Calculated properties

With band alignment (HSE06, as a correction to r2SCAN+U), we obtain for a (001)-oriented CaYNiTaO6 surface (space group P2_1, #4) (against: GaAs) (remark: from the mean of two faces 1.5 eV apart; about 1.6 eV less on a face of like energy) a barrier for electrons from GaAs by HSE06 of 3.03 eV.